Task: estimate the rev-vdW-DF2 result for IrF4 adsorbed on Ir(100).
Answer: shortest adsorbate-surface Ir-Ir bond length 2.36 Å, nearest surface Ir distance from adsorbate F 2.28 Å and intramolecular Ir–F bond length of the adsorbed species 2.01 Å